RbICl4 (C2/c) / r2SCAN+rVV10 / ρ_calc 3.21 g/cm3 / formation energy with respect to competing phases -56 meV atom⁻¹ / atomization energy per atom 2.32 eV per atom
Ca3P2 (P-3m1) / DFT (r2SCAN) / heat of formation -1.3 eV per atom [measured: Ca3P2 (phase not stated): formation enthalpy -120 kcal/mol, or -1.041 eV/atom (298 K)]
YMgCd2 (Fm-3m) / DFT (PBEsol) / ρ_calc 6.29 g/cm3 / DOS at the Fermi level 0.35 per eV per atom
Ba3WO5Cl2 (Imm2) / r2SCAN+rVV10 / heat of formation -3.0 eV per atom